DFT results

[r²SCAN+rVV10] film of orthorhombic Ge2ON2(110) on orthorhombic Ca3Ti2O7(110): work of separation W_sep = 1.92 J/m², shortest distance across the interface = 1.80 Å, interface dipole = 1.00 eV
[r²SCAN+rVV10] I4/mmm In(101) on I4/mmm HfH2(101), fit 2: work of separation W_sep = 1.80 J/m², shortest distance across the interface = 2.75 Å, contact potential difference Φ(In) − Φ(HfH2) = 0.165 eV
[r²SCAN+rVV10] Fd-3m ScNi2(100) on P-3m1 La2O3(0001) (remark: this method failed a lab check: work of separation): work of separation W_sep = 1.60 J/m²
[r²SCAN+rVV10] I4/mmm Ba4As2O(001) on Pnma LaAsTe(001): work of separation W_sep = 0.783 J/m², shortest distance across the interface = 3.07 Å, interface dipole = -0.922 eV
[r²SCAN+rVV10] film of cubic Ir(111) on cubic Mg2Si(111) (remark: this method failed a lab check: work of separation): work of separation W_sep = 2.61 J/m²
[r²SCAN+rVV10] film of cubic Rb2PtCl6(111) on rhombohedral Ba3As2O8(0001): work of separation W_sep = 0.336 J/m², shortest distance across the interface = 3.03 Å, interface dipole = 0.429 eV
[r²SCAN+rVV10] film of cubic YSe(100) on tetragonal In(101): work of separation W_sep = 1.02 J/m², shortest distance across the interface = 3.16 Å, contact potential difference Φ(YSe) − Φ(In) = -1.10 eV
[r²SCAN+rVV10] film of orthorhombic Sr2GeSe4(010) on cubic InP(110): work of separation W_sep = 0.767 J/m², shortest distance across the interface = 2.77 Å, interface dipole = -1.64 eV
[r²SCAN+rVV10] Pbam Ca2SnO4(010) on I4/mmm Ba2ZnN2(110): work of separation W_sep = 1.59 J/m², shortest distance across the interface = 2.21 Å, interface dipole = 2.26 eV
[r²SCAN+rVV10] film of cubic SmRh(110) on rhombohedral MoB2(10-11), coincidence cell 2: work of separation W_sep = 3.79 J/m², shortest distance across the interface = 2.08 Å, contact potential difference Φ(SmRh) − Φ(MoB2) = -1.57 eV
[r²SCAN+rVV10] film of rhombohedral Ba3Nb2O8(01-12) on tetragonal CaMoO4(101): work of separation W_sep = 1.02 J/m², shortest distance across the interface = 2.19 Å, interface dipole = -0.161 eV
[r²SCAN+rVV10] film of tetragonal BaTe2(101) on orthorhombic Cu2HgSiS4(110): work of separation W_sep = 0.527 J/m², shortest distance across the interface = 2.60 Å, interface dipole = -0.469 eV